Formula; Space group; Case; Functional; Remark; Result
α-cristobalite SiO2(101) with 4.9 single silanols per nm²; -; reaction O-H* + SiH2Me2 → O-SiHMe2* + H2 (first ligand exchange), 1.63 nm² cell; r2SCAN+rVV10; -; "zero-point correction to the activation barrier (from the adsorbed state) -0.08 eV; zero-point correction to the transition-state energy (relative to the separated reactants) -0.06 eV; zero-point correction to the adsorption energy before reaction 0.02 eV; zero-point correction to the reaction energy (from the separated reactants to the separated products) -0.18 eV"
amorphous In-Ga-Zn oxide (In:Ga:Zn = 2:1:1); -; "In atom (bonded to 6 O; 3.43 Å from the defect) at an O vacancy holding one H (charge +1; as H on metal; the missing O was bonded to 1 In and 2 Ga; nearest metals Ga at 1.7 Å, Ga at 2.2 Å, In at 2.3 Å, In at 3.0 Å and Zn at 3.4 Å)"; LAK on r2SCAN geometries; "such values missed their lab check, which had only other elements; a learned potential made the glass"; quadrupole coupling C_Q of ¹¹⁵In -172 MHz
P_Si at a Si dangling-bond site backed by three Si atoms near the Si(001)/HfSiO₄ interface; -; 0.6 Å from the bottom HfSiO₄/Si(001) interface (interface 2), on the Si side; HISS; "one site in one model; shallow levels aren't counted"; stable charge across the gap of Si 0.00 e
Mo₃Al; #223; vacancy-mediated Ag diffusion, on the Mo sublattice, in a pair with one Mo vacancy; r2SCAN meta-GGA; -; "Bader charge of Ag (at the transition state) -0.90 e; magnetic moment of Ag (at the transition state) 0 μB; relaxation volume (at the transition state) 2.0 Å³; shortest Ag-Mo distance (at the transition state) 2.63 Å; shortest Ag-Al distance (at the transition state) 2.64 Å"
amorphous GaZnO_x (Ga/Zn = 1/2); -; O atom (bonded to 4 Zn at 1.90 to 2.07 Å), pristine, quenched model 6; LAK on r2SCAN geometries; "such values missed their lab check; a learned potential made the glass"; quadrupole coupling C_Q of ¹⁷O 1.48 MHz
the reaction AlH(CH3)2* → AlH(CH3)* + CH3* on Al-terminated Al3Ti(110) precovered with 10.0 Cl per nm²; -; 1.4 nm² cell; harmonic transition-state theory on optB88-vdW//rev-vdW-DF2; "the same calculation in rev-vdW-DF2 missed its lab check on clean surfaces' barriers; the surface itself rearranges; the layer rearranges into a lower form than its reference; an adsorbed state may be short-lived; the layer has a lower arrangement that the search missed; may include a further rebuilding of the surface; only an estimate, as no saddle converged"; log10 of the backward rate constant in s⁻¹ (300 °C, per site at unit coverages) 10.4
Ru(0001) (clean); -; "band of the antisymmetric B-Cl stretch of Cl bonded to B and Ru (mixed with the Ru-B stretch of B bonded to two Cl and three Ru; one mode per cell) at the reacting site after the step BCl3 → BCl2* + Cl*, computational cell 1.0 nm² in area"; r2SCAN+rVV10; "not checked against measurements; the product may have lower forms"; infrared intensity (per cell, field normal to the surface) 11 km/mol
bare Al(111); -; ordered monolayer of the alcohol C4H10O (R-OH → RO* + ½ H2, R = butyl), 3.63 molecules per nm², 1 per cell; rev-vdW-DF2; "this kind of calculation missed its lab check; such changes were mostly too negative; a thicker slab binds a little more weakly"; change in work function on coating -1.42 eV
substitutional Se on the site of a threefold N with two Al and one Ga neighbours, near the SiO₂/polar Al₀.₂₅Ga₀.₇₅N interface; -; 1.0 Å from the SiO₂/N-face Al₀.₂₅Ga₀.₇₅N(0001̄) interface (interface 2), on the Al₀.₂₅Ga₀.₇₅N side; HSE06 hybrid DFT; one site in one model; "net spin moment (charge state 0) 0.00 μB; length of the Se atom's shortest bond, to Ga (charge state 0) 2.319 Å; intrinsic atomic orbital (IAO) charge of the Se atom (charge state 0) -0.11 e"
homogeneous gas reaction in which TaHCl₄ and BH₃ swap ligands to yield TaH₂Cl₃ and BH₂Cl; -; -; collision-limit rate theory on r2SCAN-D4//ωB97X-D3(BJ); "not checked against measurements; no saddle was found, and the real rate may be far lower; the pair may be trapped as a complex"; "log10 of an upper bound on the rate constant in cm³ molecule⁻¹ s⁻¹ (100 °C, high-pressure limit) -15.3; log10 of an upper bound on the rate constant in cm³ molecule⁻¹ s⁻¹ (200 °C, high-pressure limit) -13.8; log10 of an upper bound on the rate constant in cm³ molecule⁻¹ s⁻¹ (300 °C, high-pressure limit) -12.9; log10 of an upper bound on the rate constant in cm³ molecule⁻¹ s⁻¹ (400 °C, high-pressure limit) -12.2"
CaF₂(111) slab; -; reaction Ca* + 2 F* + H(Me2amd)(g) → Ca vacancy + CaF(Me2amd)(g) + HF(g) (Me2amd = N,N'-dimethylacetamidinate) at a top Ca atom (originally bonded to 7 F), periodic surface cell, 1.52 nm² in area; HSE06-D3(BJ)//r2SCAN+rVV10; r2SCAN+rVV10 missed its lab check on which materials etch; overall reaction energy per atom removed 6.64 eV
am-InGaZnO₄; -; "Zn atom (bonded to 5 O; 3.61 Å from the defect) at an O vacancy holding one H (charge -1; as H on metal; the missing O was bonded to 1 In, 1 Ga and 1 Zn; nearest metals Zn at 1.7 Å, In at 1.9 Å, Ga at 2.3 Å, Ga at 2.6 Å and Ga at 3.1 Å)"; HSE06 on r2SCAN geometries; "such values missed their lab check; a learned potential made the glass; it may ionize in a larger cell; metals trap two of the electrons, and in HSE06 such forms are almost never as stable as charge +1"; quadrupole coupling C_Q of ⁶⁷Zn -15.7 MHz
amorphous InGaO_x (In/Ga = 1/5); -; "metal with the most spin at an O vacancy holding one H (charge 0; with one electron trapped on metals)"; r2SCAN meta-GGA; "not checked against measurements; a learned potential made the glass; this method's Ga and In couplings were 30 to 70% too small in two measured radicals; the isotropic part lacks core polarization; such forms are almost never the stable ones; some sites may ionize in a larger cell"; "isotropic ⁶⁹Ga hyperfine coupling (mean over 17 sites where that is Ga) 2608 MHz; isotropic ⁶⁹Ga hyperfine coupling (lowest of 17 sites where that is Ga) 1089 MHz; isotropic ⁶⁹Ga hyperfine coupling (highest of 17 sites where that is Ga) 3895 MHz; scatter (1σ) of the isotropic ⁶⁹Ga hyperfine coupling (over 17 sites where that is Ga) 858 MHz; isotropic ⁶⁹Ga hyperfine coupling (mean over the 13 sites where it's bonded to 3 O) 2730 MHz; isotropic ⁶⁹Ga hyperfine coupling (mean over the 4 sites where it's bonded to 4 O) 2211 MHz"
unpassivated Rh(111) surface; -; reaction RuO4 → RuO3* + O* (dissociative adsorption), slab model with a 0.99 nm² lateral cell; r2SCAN+rVV10; "not checked against measurements; r2SCAN+rVV10's magnetism here may be an artefact"; "adsorption energy before reaction (negative if bound) -3.52 eV; reaction energy (from the separated reactants to the product) -3.95 eV; reaction energy (from the separated reactants to the product, at the best site found) -4.33 eV"
a 4-atom Ti cluster on monolayer MoTe2; -; unreacted with the surface; r2SCAN+rVV10; "this method missed its lab check; rests on an intact structure that is metastable against reacting with the surface; the program warned about an electronic state"; energy of the heaped or upright form less the flat-lying form -0.47 eV
Mo substituting for Ti at the (113) twin boundary in C54 TiSi2; -; 1.4 solute atoms per nm², with a the shortest axis and c the longest; LAK + Landauer transport; "the same calculation in r2SCAN missed its lab check on pure metals' clean boundaries; the solute hardly binds there; the solute's site lies off the boundary plane; may not be converged"; "specific resistance added to the clean boundary's 0.25 fΩ m²; specific resistance 1.91 fΩ m²; mean electron reflection probability 53.6 %; Landauer conductance per area 0.2807 ×10¹⁵ S/m²"
zinc-blende InP; F-43m; Ag on In's site, net spin 1 μB at charge -1 and 0 μB at charge -2; HSE06 hybrid DFT; such energies were too low in their lab check; "vertical emission energy if radiative (electron capture at charge -1) 0.57 eV; vertical photoionization energy (electron release from charge -2) 0.83 eV; vertical emission energy if radiative (hole capture at charge -2) 0.52 eV; vertical photoionization energy (hole release from charge -1) 0.77 eV"
In(CH₃)₂(NH₂) + NH₃ → In(CH₃)(NH₂)₂ + CH₄ TS (protolysis, gas phase); -; via the spin-singlet route; ωB97X-D3(BJ); -; "H-C distance (forming bond) 1.44 Å; H-C Mayer bond order (forming bond) 0.48"
gas-phase ligand exchange Al(CH3CH(CH3)O)(CH3)2 + SiCl(CH3)3 → Al(CH3CH(CH3)O)(CH3)Cl + Si(CH3)4; -; -; r2SCAN-D4//ωB97X-D3(BJ); not checked against measurements; reaction enthalpy at 298 K -54.3 kJ/mol
hydroxylated α-Al₂O₃(0001) substrate with 5.1 × 10¹⁴ terminal and 5.1 × 10¹⁴ bridging OH groups per cm²; -; "surface Al atom (bonded to 3 O, and to F of the adsorbate; 1.7 Å below the adsorbate-free surface's top heavy atom) beside reacted HF (split into F (on Al) and H2O (with OH from the slab, with no bond to the surface)), adsorbate coverage of 0.73 per nm²"; HSE06 ΔSCF on r2SCAN+rVV10 geometries; "its lab check passed, but had no case like this; other products may be lower"; core-level Al 2p3/2 binding-energy shift (relative to the substrate's own line) 0.21 eV
amorphous InGaO_x (In/Ga = 3/1); -; "O atom (bonded to 3 In and 1 Ga; 3.58 Å from the defect) at an O vacancy (charge +2; the missing O was bonded to 4 In; nearest metals In at 2.1 Å, In at 2.2 Å, In at 2.4 Å, In at 2.6 Å and In at 3.5 Å)"; LAK on r2SCAN geometries; "such values missed their lab check; a learned potential made the glass; the structure isn't a minimum in HSE06"; quadrupole coupling C_Q of ¹⁷O -2.11 MHz
clean GaAs(111)B-2×2; -; reaction Sb2(g) → Sb2* (adsorption of a growth species), 1.66 nm² cell; rev-vdW-DF2//r2SCAN+rVV10; "not checked against measurements; a bond of the slab itself opens"; adsorption energy (negative if bound) -1.38 eV
otherwise H-covered Si(001)-2×1; -; band of the symmetric Ge-H stretch of GeH3 bonded to Sn (one mode per cell) at the reacting site after the step Ge2H6(g) → GeH3* + GeH3* (at the two atoms of one dimer (bare Si and bare Sn)), 2.4 nm² cell; rev-vdW-DF2; "not checked against measurements; the product may have lower forms"; infrared intensity (per cell, field normal to the surface) 40 km/mol
NbAl3; I4/mmm; D022 structure, in shear on (001) along [110], other stresses relaxed; DFT (PBEsol); "not checked against measurements; in r2SCAN an instability sets in before the peak"; engineering shear strain at the peak stress 24.5 %
an O vacancy with added N near the interface of amorphous SiO2 on amorphous InGaZnO4; -; 5.6 Å into the amorphous SiO2 from interface 1; HSE06 hybrid DFT; "one site in one model; this method missed its lab check"; transition level above valence band of amorphous InGaZnO4 (+2/0) 1.36 eV
AlN; -; Zn_{Al}–Hᵢ complex, total magnetic moment 0 μB for q = 0 and 1 μB for q = -1, metastable configuration at q = 0; DD-r2SCAN; "one charge is never the lowest (negative U); from an extrapolated curve; such values missed their lab check"; relaxation energy (charge -1, from the geometry of charge 0) 3.88 eV
reaction MoCp(CO)2(NO)(g) + 4 O2(g) → Mo(s) + 4 CO2(g) + 3 CO(g) + 5/2 H2(g) + 1/2 N2(g); -; -; ωB97M-V with measured sublimation enthalpies; this method missed its lab check; reaction enthalpy at 298 K -17.76 eV
clean NiAl(110) surface; -; ordered monolayer of the carboxylic acid C9H18O2 (R-COOH → RCOO* + ½ H2, R = octyl), 3.46 molecules/nm², 2 per cell; rev-vdW-DF2; "this kind of calculation missed its lab check; such changes were mostly too negative"; change in work function on coating -1.59 eV
a bilayer of PtSSe (S-Pt-Se from the bottom) on SnS2 sliding from AbC AcB to AbC BaC stacking; -; sites lettered from the bottom, anions in capitals, strained to a common lattice; HSE06-D3(BJ) on r2SCAN+rVV10 geometries; not checked against measurements; "change in the electrostatic potential step (vacuum above minus below) -134.3 mV; switchable 2D polarization (half the magnitude of the change in the vertical dipole per area) 0.594 pC/m"
amorphous In-Ga-Zn oxide (In:Ga:Zn = 1:3:2); -; "Ga atom (bonded to 5 O; to 4 O without the defect; 3.92 Å from the defect) at an O vacancy with one H 2.1 Å away (charge -1; as H on metal; the missing O was bonded to 1 In, 1 Ga and 1 Zn; the metals nearest to the vacant site are Zn at 1.5 Å, Ga at 1.6 Å, In at 2.4 Å, Ga at 3.1 Å and Zn at 3.3 Å)"; HSE06 on r2SCAN geometries; "such values missed their lab check; a learned potential made the glass; the structure isn't a minimum in HSE06; metals trap two of the electrons, and in HSE06 such forms are almost never as stable as charge +1; the sign means little, as η is near 1"; quadrupole coupling C_Q of ⁷¹Ga 9.2 MHz
Ge(001)-(2×1):H; -; neutral Se atom on Ge's site, slab model with a 1.28 nm² lateral cell; r2SCAN+rVV10; includes a rearrangement of the surface; "mean length of the Se atom's bonds to the host (in the top atomic layer) 2.56 Å; mean length of the Se atom's bonds to the host (in the third atomic layer (under a dimer row)) 2.49 Å"
bare wurtzite ZnO(10-10); -; etch step CH2F2(g) → CH2F (on 1 O and 1 Zn) + F (on 1 Zn), with the surface's Zn-O formed, and Zn-O parted (CH2F2 breaking its C-F bond), 1.34 nm² cell; RPBE//r2SCAN+rVV10; not checked against measurements; "activation barrier (from the adsorbed state) 1.36 eV; transition-state energy (relative to the separated reactants) 1.38 eV; reverse barrier 2.28 eV"